First-principles data

formula, symmetry, functional, remark, "energy of mixing ΔE_mix (reference states: Sc2RhPd and Y2RhPd, both in space group Fm-3m) [meV per atom]"
Y5ScRh3Pd3, Imm2, r2SCAN+D3(BJ), doubtful: it includes the strain energy of another functional's geometry, 15.18